formula, space group, case, method, remark, result
gas-phase dissociation AlMe(dmae) → AlMe + dmae, -, dmae: 2-dimethylaminoethoxo, PBE0-D3(BJ)//ωB97X-D3(BJ), not checked against measurements, bond dissociation energy at 0 K 3.96 eV
wurtzite AlN, P63mc, "point defect As_N, uncharged defects at 1E20/cm3, mean over crystal directions", r²SCAN + T-matrix and Boltzmann transport, this method missed its lab check, lattice thermal conductivity at 200 K 192 W/(m K); lattice thermal conductivity at 400 K 107 W/(m K); lattice thermal conductivity at 600 K 76.8 W/(m K)
transition state of the gas-phase reaction MoO2Br2 + SiH3OH → MoO(OSiH3)(OH)Br2, -, "singlet path; second reactant: a molecular model of a lone silanol, in its smallest model; surface modeled: silica", ωB97X-D3(BJ), -, H-O distance (breaking bond) 1.24 Å; H-O Mayer bond order (breaking bond) 0.38; Mo-O distance (forming bond) 2.09 Å; Mo-O Mayer bond order (forming bond) 0.56; H-O distance (forming bond) 1.18 Å; H-O Mayer bond order (forming bond) 0.51
the gas-phase reaction Zn(iPr)Cl → ZnHCl + propene, -, -, transition-state theory on r²SCAN-D4//PBE0-D3(BJ), not checked against measurements, log10 of the high-pressure rate constant in s⁻¹ (200 °C) -9.4; log10 of the high-pressure rate constant in s⁻¹ (300 °C) -5.3; log10 of the high-pressure rate constant in s⁻¹ (400 °C) -2.5
self-trapped holes (a peroxide at charge +2) in amorphous Ga2O3, -, "on atoms within a few Å of an O site at the top of the valence band, originally bonded to Ga at 1.84 Å, Ga at 1.90 Å", DD-PBE0, "a learned potential made the glass; not checked against measurements, and a related check on crystals missed; one site in one model; includes a lasting rearrangement of the glass", transition level below conduction band (+2/0) 2.93 eV; transition level above valence band (+2/0) 1.80 eV
gas-phase reaction e + ZrCl(OH)3 → Zr(OH)3 + Cl⁺ + 2e, -, -, ωB97M-V//ωB97X-D3(BJ), not checked against measurements, thermochemical threshold energy at 0 K 18.14 eV
gas-phase protolysis Rh(C2H4)2(acac) + HCl → Rh(C2H4)2Cl + Hacac, -, "Hacac: acetylacetone (enol), acac: acetylacetonate", transition-state theory with Eckart tunneling on PW6B95-D3(BJ)//ωB97X-D3(BJ), the same calculation in ωB97M-V missed its lab check on rates, "log10 of the rate constant in cm³ molecule⁻¹ s⁻¹ (100 °C, high-pressure limit) -17.0; log10 of the rate constant in cm³ molecule⁻¹ s⁻¹ (200 °C, high-pressure limit) -16.2; log10 of the rate constant in cm³ molecule⁻¹ s⁻¹ (300 °C, high-pressure limit) -15.6; log10 of the rate constant in cm³ molecule⁻¹ s⁻¹ (400 °C, high-pressure limit) -15.2"
Al, Fm-3m, "Sb on Al's site at the 1/2⟨110⟩ edge dislocation, Burgers vector 1/2⟨110⟩, line along ⟨112⟩, glide plane (111), one defect per 9.8 Å of line", PBEsol, -, distance from Sb to its nearest atom (at the core) 2.85 Å; Löwdin charge of Sb (at the core) 0.28 e; distance of its best site from the core's centre 1.7 Å; excess Voronoi volume of its best site in the clean core 7.5 %
cubic Ir3Ge7, Im-3m, r2SCAN-optimized geometry, PBEsol + Boltzmann transport with a constant mean free path, the same calculation in r2SCAN missed its lab check, ordinary weak-field Hall coefficient at 295 K (negative if electron-like) 64.7 ×10⁻¹⁰ m³/C
gaseous GeMeF, -, name: fluoro(methyl)germanium, ωB97X-D3(BJ), -, Hirshfeld charge on the Ge atom 0.38 e; Hirshfeld charge on the methyl ligand -0.11 e; Hirshfeld charge on the F atom -0.27 e
"TiO2 (anatase, 8 f.u. cell, 1 Hf in place of Ti)", -, "(101) film at +2% biaxial strain, space group P1, the ideal anatase cell's axes", PBEsol, not checked against measurements, lattice constant a 3.746 Å; lattice constant b 3.871 Å; lattice constant c 9.846 Å; volume per formula unit 35.68 Å³; largest deviation of a cell angle from 90° 1.5 degrees
cubic RuAl, Pm-3m, "crystal surface cut parallel to the (3 -1 1) plane, unreconstructed, vicinal to Al-ended (100), second lowest-energy edge termination in PBEsol at midway chemical potentials, whose least coordinated atom is Al with 4 neighbours, with 1 more Al atom per period than the crystal and its terraces would have", RPBE on rescaled PBEsol geometries, not checked against measurements, work function 3.87 eV
"Al2O3 (amorphous, bare surface)", -, "MoCl5 adsorbed, 1.11 nm² surface unit cell", optB88-vdW//r²SCAN+rVV10, not checked against measurements; one patch of a glass that a learned potential made; the adsorbed molecule has a nearly broken bond, molecular adsorption energy (negative if bound) -2.72 eV
first transition structure for hydrolytic Si–O bond scission aided by HF in SiF3-OSi(OH)3 (a molecular model of SiO2) in aqueous medium, -, "3 further explicit waters, etchant at 1 mol/L, associative path; at this point: Si-O forms and H transfer", B3LYP-D4/C-PCM, -, Si-O distance (bond to the leaving group) 1.592 Å; magnitude of the imaginary frequency 169 cm-1; Si-O distance (forming bond) 2.219 Å; angle between the forming bond and the bond to the leaving group 83 degrees
MoSi2, I4/mmm, "free-standing 1.17 nm thick (001) film, 9 atomic layers, both faces Si-terminated and cut 1.29 Å above the next Mo layer, with 9.7 F atoms/nm² adsorbed in an ordered layer on the top face", PBEsol on rescaled r²SCAN geometries, not checked against measurements, "adsorption energy per F atom (against ½ F2, negative if bound, without zero-point energy) -4.34 eV"
an O vacancy with added 2 H near the interface of amorphous Al2O3 on amorphous InGaZn4O7, -, 0.1 Å into the amorphous Al2O3 from interface 1, r2SCAN, one site in one model; a nearby site is lower; a lower state of another sort isn't counted; a lower structure may be missing; not checked against measurements, binding energy (positive if bound) relative to 2 separate atoms of interstitial H 4.5 Å into the amorphous Al2O3 (Fermi level at the CBM of amorphous InGaZn4O7) -0.74 eV
gas-phase dissociative electron attachment e⁻ + GeMe2(NH2)2 → GeMe2(NH2) + NH2⁻, -, -, ωB97M-V//ωB97X-D3(BJ), not checked against measurements, thermochemical threshold energy at 0 K 3.05 eV
abstraction GaF3(g) + CH3(g) → GaF2(g) + CH3F(g), -, -, ωB97X-D3(BJ), -, "activation entropy at 298 K and 1 bar (from separated reactants, doublet path) -106.5 J/(mol K); zero-point contribution to the activation enthalpy (from separated reactants, doublet path) 10.5 kJ/mol"
reaction Ru(CH3)Cp(CO)2(g) + 7 O2(g) → Ru(s) + 8 CO2(g) + 4 H2(g), -, -, RPBE//rev-vdW-DF2, "this method missed its lab check, putting depositions too far uphill", electronic reaction energy -28.14 eV; reaction free energy with each gas at 1 bar (200 °C) -30.54 eV; reaction free energy with each gas at 1 bar (300 °C) -30.94 eV; reaction free energy with each gas at 1 bar (400 °C) -31.35 eV
β-Si3N4(0001) with 6.0 NH2 and 6.0 NH per nm², -, "band of the scissor of NH2 bonded to Si (6 modes per cell) at the reacting site after the step N-H* + MoCl5 → N-MoCl4* + HCl, 1.5 nm² cell", r²SCAN+rVV10, such values missed their lab check in r2SCAN+rVV10; the product may have lower forms, harmonic wavenumber (intensity-weighted mean) 1553 cm-1; harmonic wavenumber with D in place of H 1164 cm-1
amorphous In-Ga mixed oxide with a molar In-to-Ga ratio of 1:1, -, "In atom (bonded to 5 O; 3.05 Å from the defect) at an O vacancy (charge 0; the missing O was bonded to 3 Ga; nearest metals Ga at 1.5 Å, Ga at 1.7 Å, Ga at 2.5 Å, In at 3.0 Å and Ga at 3.3 Å)", r2SCAN, not checked against measurements; a learned potential made the glass; with the core hole its sign may differ, initial-state In 1s binding-energy shift (relative to its element's mean in the defect-free film) -0.07 eV; initial-state In 1s binding-energy shift (relative to the same atom without the defect) 0.24 eV
bare InP (110) surface, -, "reaction H2S(g) → SH* + H* (dissociative adsorption; SH goes to the In atom and H to the P atom) at two top atoms that surface each other across a trough (bare In and bare P), 1.47 nm² surface cell", transition-state theory on r²SCAN+rVV10, this method missed its lab check on barriers, "log10 of the rate constant of crossing the barrier in s⁻¹ (from the adsorbed state, 400 °C) 11.8; log10 of the rate constant of crossing the barrier in s⁻¹ (from the adsorbed state, 550 °C) 11.9; log10 of the rate constant of crossing the barrier in s⁻¹ (from the adsorbed state, 700 °C) 12.1"
reaction of Si(OH)(NH2)3 with H2O in water to give NH3 and Si(OH)2(NH2)2, -, "1 M undissociated species in pure water, implicit solvent only", PBE0-D3(BJ)/SMD//B3LYP-D4, checked against only a few measurements, Gibbs energy of reaction at 25 °C -48.2 kJ/mol
"the aqueous cleavage of the Si-Si bond of SiH2-Si on an edge of a ten-atom cage cut from silicon and capped with H, as on a (100) face (a cluster model of silicon) by water", -, "3 further explicit waters, in pure water, an alternative to the lowest path found, associative path", ωB97M-V/SMD//B3LYP-D4, "this method missed its lab check; rough, as a constrained structure stands in for a saddle", Gibbs energy barrier at 25 °C (largest rise from the reactants or any minimum reached first) 125.0 kJ/mol
an O vacancy in amorphous In-Ga oxide (In:Ga = 3:1), -, "180-atom sample no. 1, Fermi level at the conduction band minimum, against ½O2", r2SCAN, a learned potential made the glass; not checked against measurements; corrected for the glass's own relaxation, formation energy at the most stable site (charge 0) 2.66 eV
amorphous Ga-Zn mixed oxide with a molar Ga-to-Zn ratio of 1:5, -, "Ga atom (bonded to 4 O; 2.28 Å from the defect) at interstitial H (charge -1; as a hydroxyl; nearest metals Zn at 2.2 Å, Ga at 2.3 Å, Zn at 2.5 Å, Zn at 2.6 Å and Zn at 2.7 Å)", LAK on r²SCAN geometries, "such values missed their lab check; a learned potential made the glass; metals trap two of the electrons, and in HSE06 such forms are almost never as stable as charge +1; includes a lasting rearrangement of the glass", quadrupole coupling C_Q of ⁷¹Ga 20.1 MHz
isolated neutral Ga–W atom pair, -, lowest unrestricted SCF solution located, scalar-relativistic MP2, unlike r2SCAN's, net number of unpaired spins (1.1 Å apart) 1
isolated neutral H–Rb atom pair, -, "lowest potential curve found, separated-atom asymptote set to zero", scalar-relativistic MP2, not checked against measurements, interaction energy (0.6 Å apart) 62.79 eV; interaction energy (0.8 Å apart) 25.90 eV; interaction energy (0.9 Å apart) 17.54 eV; interaction energy (1 Å apart) 12.34 eV; interaction energy (1.1 Å apart) 8.548 eV; interaction energy (1.2 Å apart) 5.923 eV
amorphous Cu80C20 (a-Cu80C20), -, generated by melt quenching, PBEsol, some light atoms bonded to each other; not fully relaxed; a learned potential made the glass, density 7.97 g/cm³
clean W(110) surface, -, "Si atom (in H7NSi3; bonded to 2 H and N, and to 2 W of the surface; Si-N 1.83 Å, Si-surface W 2.51 to 2.70 Å) of reacted trisilylamine (split into H8NSi3 (on W) and H (on W)), surface concentration Γ = 0.88 nm⁻²", PBEsol ΔSCF on r²SCAN+rVV10 geometries, "its lab check passed, but had no case like this; other products may be lower", "core-level Si 2p3/2 binding energy (from the Fermi level, calibrated to one measured line) 100.15 eV"
gas-phase reaction TaCl4(OiPr) → TaCl4 + OiPr, -, -, a collision-limit estimate on CCSD(T)//PBE0-D3(BJ), not checked against measurements, log10 of an upper bound on the high-pressure rate constant in s⁻¹ (200 °C) -26.3; log10 of an upper bound on the high-pressure rate constant in s⁻¹ (300 °C) -18.3; log10 of an upper bound on the high-pressure rate constant in s⁻¹ (400 °C) -12.6
unsupported 5-cation-layer (111) slab cleaved from ferroelectric o-HfO2 (Pca21), -, "biaxially strained by -3%, positive and negative faces capped with OH⁻ and H⁺ respectively, 1 of each per 42 Å² cell, polar axis [001]", r²SCAN+rVV10, the same calculation in HSE06 missed its lab check; sensitive to the arrangement of H; the k-mesh can miss a band edge, "ionisation energy (from the bulk band edge, polarization's positive face) 6.77 eV; ionisation energy (from the bulk band edge, polarization's negative face) 6.73 eV"